Simulation summary

MgYAg2 (P4/mmm, #123) was studied in GGA-PBEsol, where its C13 equals 62.64 GPa, its C33 equals 104.4 GPa, its C44 equals 33.08 GPa, its Poisson's ratio from the Hill-averaged bulk and shear moduli equals 0.341, its aggregate compressional wave velocity V_P equals 3.928 km s⁻¹ and its polycrystalline transverse sound velocity equals 1.929 km s⁻¹. Within BEEF-vdW, OsIn3 (P4_2/mnm, #136) is found to have a C13 of 61.80 GPa, a C33 of 115.7 GPa, a C44 of 62.13 GPa, a Poisson's ratio from the Hill-averaged bulk and shear moduli of 0.254, an aggregate compressional wave velocity V_P of 4.063 km s⁻¹ and a polycrystalline transverse sound velocity of 2.335 km s⁻¹. CdGeTeO6 (P312, #149) was studied in r²SCAN, where its C13 equals 75.84 GPa, its C33 equals 152.5 GPa, its C44 equals 43.12 GPa, its Poisson's ratio from the Hill-averaged bulk and shear moduli equals 0.307, its aggregate compressional wave velocity V_P equals 5.929 km s⁻¹ and its polycrystalline transverse sound velocity equals 3.126 km s⁻¹. Within r²SCAN, BaPdAuGa (R3m, #160) (at the lattice parameters of BaPdCuGa) is found to have a C13 of 53.05 GPa, a C33 of 96.11 GPa, a C44 of 19.09 GPa, a Poisson's ratio from the Hill-averaged bulk and shear moduli of 0.353, an aggregate compressional wave velocity V_P of 3.450 km s⁻¹ and a polycrystalline transverse sound velocity of 1.643 km s⁻¹. Within HSE, ScIrFeB2 (I-4m2) is found to have a C13 of 112.3 GPa, a C33 of 421.7 GPa, a C44 of 129.6 GPa, a maximum atom-resolved spin moment of 2.773 μB, a Poisson's ratio from the Hill-averaged bulk and shear moduli of 0.250 and an aggregate compressional wave velocity V_P of 6.645 km s⁻¹. Within GGA-PBEsol, MgZn2Se3 (I-4m2, #119) is found to have a C13 of 49.06 GPa, a C33 of 79.04 GPa, a C44 of 30.33 GPa, a Poisson's ratio from the Hill-averaged bulk and shear moduli of 0.329, an aggregate compressional wave velocity V_P of 4.398 km s⁻¹ and a polycrystalline transverse sound velocity of 2.222 km s⁻¹. Sc2InS (R-3m, #166) was studied in HSE, where its C13 equals 62.83 GPa, its C33 equals 143.2 GPa, its C44 equals 61.21 GPa, its Poisson's ratio from the Hill-averaged bulk and shear moduli equals 0.251, its aggregate compressional wave velocity V_P equals 5.584 km s⁻¹ and its polycrystalline transverse sound velocity equals 3.221 km s⁻¹. Ba6Mo2N6O (R-3, #148) was studied in r²SCAN, where its C13 equals 42.32 GPa, its C33 equals 58.77 GPa, its C44 equals 26.76 GPa, its Poisson's ratio from the Hill-averaged bulk and shear moduli equals 0.303, its aggregate compressional wave velocity V_P equals 3.962 km s⁻¹ and its polycrystalline transverse sound velocity equals 2.107 km s⁻¹. GdPt3Ge (P4mm) was studied in r²SCAN, where its C13 equals 90.08 GPa, its C33 equals 201.0 GPa, its C44 equals 40.44 GPa, its maximum atom-resolved spin moment equals 7.061 μB, its Poisson's ratio from the Hill-averaged bulk and shear moduli equals 0.317 and its aggregate compressional wave velocity V_P equals 3.765 km s⁻¹. Within GGA-PBEsol, Ir2CuAl (P4/mmm, #123) is found to have a C13 of 211.1 GPa, a C33 of 356.6 GPa, a C44 of 157.5 GPa, a Poisson's ratio from the Hill-averaged bulk and shear moduli of 0.317, an aggregate compressional wave velocity V_P of 5.151 km s⁻¹ and a polycrystalline transverse sound velocity of 2.666 km s⁻¹. Within rev-vdW-DF2, CaPbZn2O2S2 (P3m1, #156) is found to have a C13 of 49.00 GPa, a C33 of 103.7 GPa, a C44 of 30.64 GPa, a Poisson's ratio from the Hill-averaged bulk and shear moduli of 0.310, an aggregate compressional wave velocity V_P of 4.606 km s⁻¹ and a polycrystalline transverse sound velocity of 2.417 km s⁻¹. LaTlSe2 (R-3m, #166) was studied in GGA-PBEsol, where its C13 equals 29.75 GPa, its C33 equals 58.42 GPa, its C44 equals 26.40 GPa, its Poisson's ratio from the Hill-averaged bulk and shear moduli equals 0.279, its aggregate compressional wave velocity V_P equals 3.183 km s⁻¹ and its polycrystalline transverse sound velocity equals 1.762 km s⁻¹. Mn2N (P-31m) was studied in GGA-PBEsol, where its C13 equals 170.3 GPa, its C33 equals 383.5 GPa, its C44 equals 137.0 GPa, its maximum atom-resolved spin moment equals 1.654 μB, its Poisson's ratio from the Hill-averaged bulk and shear moduli equals 0.288 and its aggregate compressional wave velocity V_P equals 7.090 km s⁻¹. Experiment gives Mn2N (orthorhombic, Pbcn) an ordered moment of 1.6 μB (for Mn, 120 K). CdZnSe2 (P4/mmm, #123) was studied in GGA-PBEsol, where its C13 equals 50.70 GPa, its C33 equals 125.3 GPa, its C44 equals 29.82 GPa, its Poisson's ratio from the Hill-averaged bulk and shear moduli equals 0.313, its aggregate compressional wave velocity V_P equals 4.189 km s⁻¹ and its polycrystalline transverse sound velocity equals 2.186 km s⁻¹. Y3Co7Pd2 (R-3m) was studied in GGA-PBEsol, where its C13 equals 98.03 GPa, its C33 equals 230.5 GPa, its C44 equals 32.84 GPa, its maximum atom-resolved spin moment equals 1.339 μB, its Poisson's ratio from the Hill-averaged bulk and shear moduli equals 0.365 and its aggregate compressional wave velocity V_P equals 4.920 km s⁻¹. 1T-TiS2 (P-3m1, #164) was studied in rev-vdW-DF2, where its C13 equals 11.95 GPa, its C33 equals 44.91 GPa, its C44 equals 17.12 GPa and its Poisson's ratio from the Hill-averaged bulk and shear moduli equals 0.199. Within GGA-PBEsol, Mn4Ni5 (I4/mmm, #139) (remark: not the ground state) is found to have a C13 of 156.9 GPa, a C33 of 263.2 GPa, a C44 of 138.9 GPa, a maximum atom-resolved spin moment of 2.834 μB, a Poisson's ratio from the Hill-averaged bulk and shear moduli of 0.291 and an aggregate compressional wave velocity V_P of 6.168 km s⁻¹. RbMgP (P4/nmm, #129) was studied in GGA-PBEsol, where its C13 equals 15.92 GPa, its C33 equals 35.56 GPa, its C44 equals 13.79 GPa, its Poisson's ratio from the Hill-averaged bulk and shear moduli equals 0.217, its aggregate compressional wave velocity V_P equals 4.270 km s⁻¹ and its polycrystalline transverse sound velocity equals 2.567 km s⁻¹. InGaAl5As7 (R3m, #160) was studied in r²SCAN, where its C13 equals 35.85 GPa, its C33 equals 147.1 GPa, its C44 equals 36.93 GPa, its Poisson's ratio from the Hill-averaged bulk and shear moduli equals 0.256, its empirically estimated Vickers hardness equals 6.367 GPa and its aggregate compressional wave velocity V_P equals 5.505 km s⁻¹. Mg2Fe3Ga (R-3m, #166) was studied in GGA-PBEsol, where its C13 equals 63.88 GPa, its C33 equals 202.5 GPa, its C44 equals 67.04 GPa, its maximum atom-resolved spin moment equals 2.088 μB, its Poisson's ratio from the Hill-averaged bulk and shear moduli equals 0.262 and its aggregate compressional wave velocity V_P equals 5.824 km s⁻¹. MnFe2PdPt2 (P4mm, #99) (at the lattice parameters of MnFe2PdNi2) was studied in r²SCAN, where its C13 equals 300.1 GPa, its C33 equals 456.4 GPa, its C44 equals 174.6 GPa, its maximum atom-resolved spin moment equals 3.837 μB, its Poisson's ratio from the Hill-averaged bulk and shear moduli equals 0.333 and its aggregate compressional wave velocity V_P equals 5.913 km s⁻¹. MnAl2B2 (P4/mbm) was studied in GGA-PBEsol, where its C13 equals 102.5 GPa, its C33 equals 345.6 GPa, its C44 equals 108.2 GPa, its maximum atom-resolved spin moment equals 0.388 μB, its Poisson's ratio from the Hill-averaged bulk and shear moduli equals 0.233 and its aggregate compressional wave velocity V_P equals 9.152 km s⁻¹. Within GGA-PBEsol, MgZn3Se4 (P-4m2, #115) is found to have a C13 of 50.16 GPa, a C33 of 81.50 GPa, a C44 of 31.42 GPa, a Poisson's ratio from the Hill-averaged bulk and shear moduli of 0.325, an aggregate compressional wave velocity V_P of 4.397 km s⁻¹ and a polycrystalline transverse sound velocity of 2.237 km s⁻¹. SrHSeBr (P6_3mc, #186) was studied in AM05, where its C13 equals 15.10 GPa, its C33 equals 19.52 GPa, its C44 equals 10.55 GPa and its Poisson's ratio from the Hill-averaged bulk and shear moduli equals 0.396. Within r²SCAN, MoCo7 (P-6m2) (remark: doubtful) is found to have a C13 of 136.5 GPa, a C33 of 246.6 GPa, a C44 of 91.46 GPa, a maximum atom-resolved spin moment of 2.022 μB, a Poisson's ratio from the Hill-averaged bulk and shear moduli of 0.321 and an aggregate compressional wave velocity V_P of 5.793 km s⁻¹. Ca6SO2Br6 (P-31m) (on the lattice of Ca6SO2Cl6) was studied in HSE06+D3(BJ), where its C13 equals 40.51 GPa, its C33 equals 93.72 GPa, its C44 equals 27.70 GPa and its Poisson's ratio from the Hill-averaged bulk and shear moduli equals 0.297. Within GGA-PBEsol, Fe3RhSi4 (R3, #146) is found to have a C13 of 145.3 GPa, a C33 of 407.8 GPa, a C44 of 108.9 GPa, a maximum atom-resolved spin moment of 0.465 μB, a Poisson's ratio from the Hill-averaged bulk and shear moduli of 0.284 and an aggregate compressional wave velocity V_P of 7.311 km s⁻¹. Within HSE, V2Al (I4/mmm) is found to have a C13 of 100.9 GPa, a C33 of 252.0 GPa, a C44 of 125.3 GPa, a Poisson's ratio from the Hill-averaged bulk and shear moduli of 0.240, an aggregate compressional wave velocity V_P of 7.705 km s⁻¹ and a polycrystalline transverse sound velocity of 4.505 km s⁻¹. Within GGA-PBEsol, MgY2SiN4 (I-42m, #121) is found to have a C13 of 116.6 GPa, a C33 of 118.6 GPa, a C44 of 44.44 GPa, a Poisson's ratio from the Hill-averaged bulk and shear moduli of 0.383, an aggregate compressional wave velocity V_P of 6.270 km s⁻¹ and a polycrystalline transverse sound velocity of 2.736 km s⁻¹. Within r²SCAN, Cs2K2Mg4Sb3As (I4mm, #107) is found to have a C13 of 11.67 GPa, a C33 of 21.90 GPa, a C44 of 6.89 GPa, a Poisson's ratio from the Hill-averaged bulk and shear moduli of 0.247, an aggregate compressional wave velocity V_P of 3.132 km s⁻¹ and a polycrystalline transverse sound velocity of 1.816 km s⁻¹. Sr2MgTe3 (P-3m1, #164) was studied in WC, where its C13 equals 30.24 GPa, its C33 equals 67.86 GPa, its C44 equals 30.74 GPa, its Poisson's ratio from the Hill-averaged bulk and shear moduli equals 0.266, its aggregate compressional wave velocity V_P equals 3.832 km s⁻¹ and its polycrystalline transverse sound velocity equals 2.163 km s⁻¹. ZrPd (P4/nmm) was studied in HSE, where its C13 equals 98.99 GPa, its C33 equals 199.0 GPa, its C44 equals 64.08 GPa, its Poisson's ratio from the Hill-averaged bulk and shear moduli equals 0.322, its aggregate compressional wave velocity V_P equals 4.805 km s⁻¹ and its polycrystalline transverse sound velocity equals 2.462 km s⁻¹.